{"compound": "Ca2N/1L antimonene junction", "method": "r2SCAN+rVV10 with HSE06 band edges", "remark": "the sheet didn't stay whole; this method failed a lab check: a barrier's change between two contacts, against spectra", "electron barrier [eV]": 0.582, "hole barrier [eV]": 0.888}
{"compound": "Ti3SiC2/Si(110) stack", "method": "r2SCAN with HSE06 band edges", "remark": "this method failed a lab check: a barrier's change between two nitrides or other such compounds on Si or Ge", "electron barrier [eV]": 0.442, "hole barrier [eV]": 0.677}
{"compound": "In(101)/In2O3(01−12) (corundum structure)", "method": "r2SCAN+rVV10 with HSE06 band edges", "electron barrier [eV]": -0.236}
{"compound": "Fm-3m Pb(111) on P-3m1 SrMg2Sb2(0001)", "method": "r2SCAN+rVV10 with HSE06 band edges", "remark": "this method failed a lab check: a barrier's change between two metals on one substrate", "electron barrier [eV]": 0.722, "hole barrier [eV]": 0.572}
{"compound": "hexagonal NbAu2(11-20)/cubic MgS(100)", "method": "r2SCAN+rVV10 with HSE06 band edges", "remark": "this method failed a lab check: a barrier's change between two metals on one substrate", "electron barrier [eV]": 1.15, "hole barrier [eV]": 2.69}
{"compound": "tetragonal WSi2(001)/cubic MgO(100)", "method": "r2SCAN+rVV10 with HSE06 band edges", "remark": "this method failed a lab check: a barrier's change between two metals on one substrate", "electron barrier [eV]": 3.04, "hole barrier [eV]": 3.65}
{"compound": "Fm-3m Al(111) on P-3m1 ZrS2(0001)", "method": "r2SCAN+rVV10 with HSE06 band edges", "remark": "this method failed a lab check: a barrier's change between two metals on one substrate", "electron barrier [eV]": 0.232, "hole barrier [eV]": 1.44}
{"compound": "EuSi2/Ge(110) stack", "method": "r2SCAN with HSE06 band edges", "electron barrier [eV]": 0.660, "hole barrier [eV]": -0.00751}
{"compound": "Hf3Si2/CdS(10-10) stack", "method": "r2SCAN with HSE06 band edges", "remark": "this method failed a lab check: a barrier's change between two contacts on one III–V crystal; this method failed a lab check: a barrier's change between two nitrides or other such compounds on Si or Ge", "electron barrier [eV]": -0.130, "hole barrier [eV]": 2.29}
{"compound": "cubic Ag(111)/tetragonal Ba2PbO4(110), fit 3", "method": "r2SCAN+rVV10 with HSE06 band edges", "remark": "this method failed a lab check: a barrier's change between two metals on one substrate", "electron barrier [eV]": 0.519, "hole barrier [eV]": 1.89}
{"compound": "Fm-3m Ag(110) on I4/mmm Li2CN2(101)", "method": "r2SCAN+rVV10 with HSE06 band edges", "remark": "this method failed a lab check: a barrier's change between two metals on one substrate", "electron barrier [eV]": 2.65, "hole barrier [eV]": 2.27}
{"compound": "cubic TmMg(100)/orthorhombic La2TiO5(010)", "method": "r2SCAN+rVV10 with HSE06 band edges", "remark": "this method failed a lab check: a barrier's change between two metals on one substrate; 4f levels left out", "electron barrier [eV]": 0.573, "hole barrier [eV]": 4.52}
{"compound": "Pt(001) on NaTaO3(120) (orthorhombic perovskite structure)", "method": "r2SCAN+rVV10 with HSE06 band edges", "electron barrier [eV]": 1.26}
{"compound": "Na/SiGe(001) stack", "method": "r2SCAN with HSE06 band edges", "electron barrier [eV]": 0.865, "hole barrier [eV]": 0.170}
{"compound": "cubic Ta(110)/tetragonal CuAlSe2(101)", "method": "r2SCAN+rVV10 with HSE06 band edges", "remark": "this method failed a lab check: a barrier's change between two metals on one substrate", "electron barrier [eV]": 0.921, "hole barrier [eV]": 1.39}
{"compound": "cubic VH2(110)/tetragonal ZnGeAs2(101)", "method": "r2SCAN+rVV10 with HSE06 band edges", "remark": "this method failed a lab check: a barrier's change between two metals on one substrate", "electron barrier [eV]": 0.844, "hole barrier [eV]": 0.178}
{"compound": "cubic Au(111)/tetragonal SrO2(001)", "method": "r2SCAN+rVV10 with HSE06 band edges", "remark": "this method failed a lab check: a barrier's change between two metals on one substrate", "electron barrier [eV]": 3.02, "hole barrier [eV]": 1.68}
{"compound": "W(110) (Im-3m)/tetragonal CdZnTe2(100) [zincblende (110)]", "method": "r2SCAN+rVV10 with HSE06 band edges", "remark": "this method failed a lab check: a barrier's change between two metals on one substrate", "electron barrier [eV]": -0.0175, "hole barrier [eV]": 1.55}
{"compound": "cubic YH2(111)/rhombohedral La4Ti3O12(0001)", "method": "r2SCAN+rVV10 with HSE06 band edges", "remark": "this method failed a lab check: a barrier's change between two metals on one substrate", "electron barrier [eV]": 0.349, "hole barrier [eV]": 4.15}
{"compound": "Li(110)/LaOCl(001) (matlockite structure)", "method": "r2SCAN+rVV10 with HSE06 band edges", "electron barrier [eV]": 0.589}
{"compound": "cubic VRh3(110)/cubic Y2O3(110)", "method": "r2SCAN+rVV10 with HSE06 band edges", "remark": "this method failed a lab check: a barrier's change between two metals on one substrate", "electron barrier [eV]": 1.67, "hole barrier [eV]": 4.01}
{"compound": "Fm-3m DyH2(111) on Fm-3m K2Te(111)", "method": "r2SCAN+rVV10 with HSE06 band edges", "remark": "this method failed a lab check: a barrier's change between two metals on one substrate; 4f levels left out", "electron barrier [eV]": 0.228, "hole barrier [eV]": 2.55}
{"compound": "Fm-3m Au(110) on P2/c ZnWO4(010), fit 4", "method": "r2SCAN+rVV10 with HSE06 band edges", "remark": "this method failed a lab check: a barrier's change between two metals on one substrate", "electron barrier [eV]": 1.10, "hole barrier [eV]": 3.25}
{"compound": "monolayer SnS2 on Ti3C2Cl2", "method": "r2SCAN+rVV10 with HSE06 band edges", "remark": "this method failed a lab check: a barrier's change between two contacts, against spectra", "electron barrier [eV]": 0.259, "hole barrier [eV]": 2.20}
{"compound": "orthorhombic Ti3B4(001)/cubic AlP(110)", "method": "r2SCAN+rVV10 with HSE06 band edges", "remark": "this method failed a lab check: a barrier's change between two metals on one substrate", "electron barrier [eV]": 0.737, "hole barrier [eV]": 1.53}
{"compound": "tetragonal MoSi2(001)/rhombohedral KLaTe2(10-14)", "method": "r2SCAN+rVV10 with HSE06 band edges", "remark": "this method failed a lab check: a barrier's change between two metals on one substrate", "electron barrier [eV]": 1.06, "hole barrier [eV]": 0.901}
{"compound": "cubic Ag(110)/triclinic HfZrO4(101) [baddeleyite (-101)]", "method": "r2SCAN+rVV10 with HSE06 band edges", "remark": "this method failed a lab check: a barrier's change between two metals on one substrate", "electron barrier [eV]": 1.63, "hole barrier [eV]": 3.74}
{"compound": "Pm-3m TbZn(110) on P3221 SiO2(10-10)", "method": "r2SCAN+rVV10 with HSE06 band edges", "remark": "this method failed a lab check: a barrier's change between two metals on one substrate; 4f levels left out", "electron barrier [eV]": 2.96, "hole barrier [eV]": 4.91}
{"compound": "cubic Rh2P(110)/monoclinic Cu2SnS3(010)", "method": "r2SCAN+rVV10 with HSE06 band edges", "remark": "this method failed a lab check: a barrier's change between two metals on one substrate", "electron barrier [eV]": -0.140, "hole barrier [eV]": 0.743}
{"compound": "hexagonal Zr(0001)/cubic CaS(100)", "method": "r2SCAN+rVV10 with HSE06 band edges", "remark": "this method failed a lab check: a barrier's change between two metals on one substrate", "electron barrier [eV]": 0.636, "hole barrier [eV]": 2.76}
{"compound": "Fm-3m TaC(100) on I-42d AgAlTe2(103)", "method": "r2SCAN+rVV10 with HSE06 band edges", "remark": "this method failed a lab check: a barrier's change between two metals on one substrate", "electron barrier [eV]": 1.32, "hole barrier [eV]": 0.642}
{"compound": "hexagonal Re(0001)/cubic Li2Se(111)", "method": "r2SCAN+rVV10 with HSE06 band edges", "remark": "this method failed a lab check: a barrier's change between two metals on one substrate", "electron barrier [eV]": 1.07, "hole barrier [eV]": 2.60}